Simulation summary

formula	system	theory	remark	shortest bond from adsorbate H to surface Ti [Å]
Ta(NMe2)5 adsorbed on bare TiN(111), ending in Ti	molecularly adsorbed at 0.68 per nm²	rev-vdW-DF2	at best metastable, as a reacted form is lower in r2SCAN+rVV10	2.13